Calculated properties

[HSE06 + Boltzmann transport with a constant mean free path] La2RhIn8 [No. 123], r2SCAN structure (remark: not checked against measurements): three-axis average of the transverse orbital MR at a field-mean free path product of 100 T nm = 3.2 %, three-axis average of the transverse orbital MR at a field-mean free path product of 1000 T nm = 65 %, longitudinal orbital MR (three-axis average, field × mean free path = 100 T nm) = 1.5 %, longitudinal orbital MR (three-axis average, field × mean free path = 1000 T nm) = 22 %
[HSE06 + Boltzmann transport with a constant mean free path] Pd5ZnSe [No. 123], r2SCAN structure (remark: not checked against measurements): three-axis average of the transverse orbital MR at a field-mean free path product of 100 T nm = 2.3 %, three-axis average of the transverse orbital MR at a field-mean free path product of 1000 T nm = 59 %, longitudinal orbital MR (three-axis average, field × mean free path = 100 T nm) = 0.86 %, longitudinal orbital MR (three-axis average, field × mean free path = 1000 T nm) = 15 %
[PBEsol + Boltzmann transport with a constant mean free path] ZrRu3C [No. 221], r2SCAN structure (remark: not checked against measurements): three-axis average of the transverse orbital MR at a field-mean free path product of 100 T nm = 0.38 %, three-axis average of the transverse orbital MR at a field-mean free path product of 1000 T nm = 24 %, longitudinal orbital MR (three-axis average, field × mean free path = 100 T nm) = 0.030 %, longitudinal orbital MR (three-axis average, field × mean free path = 1000 T nm) = 0.95 %
[PBEsol + Boltzmann transport with a constant mean free path] ZrGeTe [No. 129], r2SCAN structure (remark: not checked against measurements): three-axis average of the transverse orbital MR at a field-mean free path product of 100 T nm = 3.4 %, three-axis average of the transverse orbital MR at a field-mean free path product of 1000 T nm = 120 %, longitudinal orbital MR (three-axis average, field × mean free path = 100 T nm) = 2.7 %, longitudinal orbital MR (three-axis average, field × mean free path = 1000 T nm) = 56 %
[PBEsol + Boltzmann transport with a constant mean free path] CaNi2Ge2 [No. 139], r2SCAN structure (remark: not checked against measurements): three-axis average of the transverse orbital MR at a field-mean free path product of 100 T nm = 1.1 %, three-axis average of the transverse orbital MR at a field-mean free path product of 1000 T nm = 33 %, longitudinal orbital MR (three-axis average, field × mean free path = 100 T nm) = 0.65 %, longitudinal orbital MR (three-axis average, field × mean free path = 1000 T nm) = 16 %
[r2SCAN + Boltzmann transport with a constant mean free path] La3Ga [No. 221], r2SCAN structure (remark: not checked against measurements; the lattice has imaginary phonons at 295 K in one or more functionals): three-axis average of the transverse orbital MR at a field-mean free path product of 100 T nm = 1.7 %, three-axis average of the transverse orbital MR at a field-mean free path product of 1000 T nm = 39 %, longitudinal orbital MR (three-axis average, field × mean free path = 100 T nm) = 1.3 %, longitudinal orbital MR (three-axis average, field × mean free path = 1000 T nm) = 27 %
[r2SCAN + Boltzmann transport with a constant mean free path] ScOsB2 [No. 62], r2SCAN structure, axes b < a < c (remark: not checked against measurements): three-axis average of the transverse orbital MR at a field-mean free path product of 100 T nm = 1.9 %, three-axis average of the transverse orbital MR at a field-mean free path product of 1000 T nm = 49 %, longitudinal orbital MR (three-axis average, field × mean free path = 100 T nm) = 1.2 %, longitudinal orbital MR (three-axis average, field × mean free path = 1000 T nm) = 19 %
[r2SCAN + Boltzmann transport with a constant mean free path] CsCl-type LaMg, r2SCAN structure (remark: not checked against measurements): three-axis average of the transverse orbital MR at a field-mean free path product of 100 T nm = 0.47 %, three-axis average of the transverse orbital MR at a field-mean free path product of 1000 T nm = 11 %, longitudinal orbital MR (three-axis average, field × mean free path = 100 T nm) = 0.25 %, longitudinal orbital MR (three-axis average, field × mean free path = 1000 T nm) = 7.6 %
[r2SCAN + Boltzmann transport with a constant mean free path] A15 triniobium aluminide, r2SCAN structure (remark: not checked against measurements; the lattice has imaginary phonons at 295 K in one or more functionals): three-axis average of the transverse orbital MR at a field-mean free path product of 100 T nm = 4.5 %, three-axis average of the transverse orbital MR at a field-mean free path product of 1000 T nm = 84 %, longitudinal orbital MR (three-axis average, field × mean free path = 100 T nm) = 1.8 %, longitudinal orbital MR (three-axis average, field × mean free path = 1000 T nm) = 18 %
[r2SCAN + SOC + Boltzmann transport with a constant mean free path] PdP3 [Im-3], r2SCAN structure (remark: not checked against measurements): three-axis average of the transverse orbital MR at a field-mean free path product of 100 T nm = 3.3 %, three-axis average of the transverse orbital MR at a field-mean free path product of 1000 T nm = 72 %, longitudinal orbital MR (three-axis average, field × mean free path = 100 T nm) = 1.8 %, longitudinal orbital MR (three-axis average, field × mean free path = 1000 T nm) = 30 %
[HSE06 + Boltzmann transport with a constant mean free path] LiNi2P2 [No. 139], r2SCAN structure (remark: not checked against measurements): three-axis average of the transverse orbital MR at a field-mean free path product of 100 T nm = 1.1 %, three-axis average of the transverse orbital MR at a field-mean free path product of 1000 T nm = 31 %, longitudinal orbital MR (three-axis average, field × mean free path = 100 T nm) = 0.59 %, longitudinal orbital MR (three-axis average, field × mean free path = 1000 T nm) = 16 %
[r2SCAN + Boltzmann transport with a constant mean free path] LuRu [No. 221], r2SCAN structure (remark: not checked against measurements): three-axis average of the transverse orbital MR at a field-mean free path product of 100 T nm = 0.81 %, three-axis average of the transverse orbital MR at a field-mean free path product of 1000 T nm = 21 %, longitudinal orbital MR (three-axis average, field × mean free path = 100 T nm) = 0.37 %, longitudinal orbital MR (three-axis average, field × mean free path = 1000 T nm) = 8.4 %